Computed values

Calculations on a Cr-for-vanadium substitution in yttrium orthovanadate (YVO₄) [#141] (1 of 8 replaced) with r²SCAN yield a net spin magnetic moment per cell of 1 μB and a largest on-site spin moment of 0.835 μB.